DFT results

We ran r2SCAN+rVV10, corrected for spin-orbit coupling on Ga₄SnS₇ in Pc, #7 and found that its heat of formation is -0.78 eV atom⁻¹. We ran BLYP on Sc2Al in P63/mmc and found that its heat of formation is -0.38 eV atom⁻¹.